First-principles data

According to HSE06, the (100) monoclinic InAg<sub>4</sub>Au surface [C2/m, no. 12] (film 8.7 angstroms in thickness) (remark: doubtful: it includes the strain energy of another functional's geometry) has an E<sub>surf</sub> of 0.83 J/m².
According to PBEsol, orthorhombic Cu<sub>2</sub>Ba<sub>4</sub>O<sub>4</sub>IClBr<sub>2</sub> [Amm2, no. 38] (remark: doubtful: it relaxed to a cell whose proportions differ from the given one's by over 8%) has a near-Fermi-level density of states (DOS, window half-width ≈ 0.4 eV) of 0.201 states/eV per atom and an energy relative to the composition-weighted average of Ba<sub>2</sub>CuO<sub>2</sub>ClBr and Ba<sub>2</sub>CuO<sub>2</sub>IBr in their I4mm forms of 6.151 meV per atom.
According to HSE06, the (11-20) hexagonal WZnN<sub>2</sub> surface [P6<sub>3</sub>/mmc, no. 194] (film 7.2 angstroms in thickness) has a calculated VBM–CBM gap of 0.77 eV.
At the r2SCAN level, monoclinic In<sub>2</sub>SbSe [C2/m, no. 12] shows a B<sub>0</sub> of 58 GPa.
According to r2SCAN, a neutral Sn vacancy (V<sub>Sn</sub>) in monoclinic SnPb<sub>3</sub>S<sub>4</sub> [P2<sub>1</sub>/m, no. 11] (32-atom supercell) has an avg. 1NN radial relaxation around the defect (+ outward, − inward) of 0.052 Å and a max. displacement of host atoms of 0.518 Å.
According to r2SCAN+rVV10, the (010) orthorhombic CrLaS<sub>3</sub> surface [Pnma, no. 62] (film 5.7 angstroms in thickness) has a largest local magnetic moment (spin contribution) of 2.838 μB.
At the OFR2 level, the (0001) hexagonal Rh<sub>3</sub>V surface [P6<sub>3</sub>/mmc, no. 194] (film 12.8 angstroms in thickness) shows a work function φ of 5.01 eV.
At the EAM (force field) level, the (100) tetragonal Pt<sub>8</sub>Co surface [I4/mmm, no. 139] (film 12.4 angstroms in thickness) shows an E<sub>surf</sub> of 2.54 J/m².
At the HSE06 level, the (001) tetragonal PdRb<sub>2</sub>H<sub>2</sub> surface [I4/mmm, no. 139] (film 6.3 angstroms in thickness) shows an E<sub>surf</sub> of 0.09 J/m².
At the PBEsol level, Pt-site Ni (Ni<sub>Pt</sub>) in cubic Pt<sub>2</sub>Ce [Fd-3m, no. 227] (on 1 of 16 sublattice sites) shows a substitutional energy of 0.78 eV.
According to AM05, Si-site Al (Al<sub>Si</sub>) (site 1 of 4) in monoclinic ordered Sn<sub>0.2</sub>Si<sub>0.8</sub>C [Cm, no. 8] (on 1 of 12 sublattice sites) (remark: doubtful: it includes the strain energy of another functional's geometry) has a substitutional energy of 1.55 eV.
According to vdW-DF-cx, neutral antisite Al on the Mn sublattice (Al<sub>Mn</sub>) (next to 8 Al and 6 Mn) in tetragonal Al<sub>4</sub>FeMn<sub>3</sub> [P4/mmm, no. 123] (supercell size: 32 atoms, reference: pure elements) (remark: doubtful: it includes the strain energy of another functional's geometry) has a defect formation enthalpy ΔH<sub>f</sub> of 0.74 eV.
At the HSE06 level, GeBi4S7 [Cm] shows a calculated largest eigenvalue gap in the neighborhood of the Fermi level of 1.319 eV and a calculated energy separation between the highest filled and lowest empty states of 1.319 eV.
According to rVV10, neutral antisite Se on the S sublattice (Se<sub>S</sub>) (site 1 of 3) in monoclinic W<sub>3</sub>TaS<sub>3</sub>Se<sub>5</sub> [Pm, no. 6] (supercell size: 24 atoms, reference: pure elements) has a defect formation enthalpy ΔH<sub>f</sub> of 0.66 eV.
According to MACE-MPA-0 (machine-learned potential), tetragonal Al<sub>3</sub>Ni<sub>2</sub>V [P4/mmm, no. 123] has an elastic stiffness coefficient c<sub>44</sub> of 113.6 GPa, a Hill-averaged Poisson ratio of 0.316, a longitudinal sound velocity v<sub>l</sub> (polycrystalline) of 6.492 km s⁻¹, a S-wave velocity of the polycrystalline material of 3.369 km s⁻¹ and a Debye temperature from elastic constants of 480.9 K.
At the r2SCAN level, the (10-10) hexagonal In<sub>3</sub>NiRh<sub>2</sub>Mg<sub>3</sub> surface [P-62m, no. 189] (film 13.1 angstroms in thickness) (remark: doubtful) shows a near-Fermi-level density of states (DOS, window half-width ≈ 0.2 eV) of 0.463 states/eV per atom.
According to HSEsol, Ca-site Zr (Zr<sub>Ca</sub>) in tetragonal NiRuCaSi<sub>2</sub> [I-4m2, no. 119] (on 1 of 5 sublattice sites) has a near-Fermi-level density of states (DOS, window half-width ≈ 0.4 eV) of 0.290 states/eV per atom.
At the r2SCAN+rVV10 level, S-site As (As<sub>S</sub>) (site 5 of 5) in trigonal Zn<sub>7</sub>MgS<sub>5</sub>Se<sub>3</sub> [P3m1, no. 156] (on 1 of 15 sublattice sites) (remark: doubtful: it includes the strain energy of another functional's geometry) shows a substitutional energy of 3.02 eV.
At the r2SCAN level, the (100) surface of LaBi3 [I4/mmm] (4.7 Å film) shows an E<sub>surf</sub> of 0.53 J/m².
According to r2SCAN+rVV10, trigonal NiPt<sub>2</sub>Ti<sub>3</sub>Si<sub>3</sub> [P3m1, no. 156] has a m<sub>h</sub>* (harmonic average over directions) of 1.996 m_e.
According to LDA, Ca2AgGaSe4 [I-42m] has an electron band mass of 0.19 m_e.
At the HSE06 level, the (100) tetragonal HgCd<sub>2</sub>S<sub>2</sub>Te surface [I-4m2, no. 119] (film 10.8 angstroms in thickness) shows a calculated direct band gap of 1.508 eV.
According to PBEsol, a neutral Bi interstitial (Bi<sub>i</sub>) in cubic Y<sub>4</sub>Sb<sub>3</sub>Bi [Pm-3m, no. 221] (supercell size: 32 atoms, reference: pure elements) has a defect formation enthalpy ΔH<sub>f</sub> of 4.19 eV.
According to r2SCAN, VWSiC3 [Cm] has a cell volume per atom of 11.5 Å3/atom.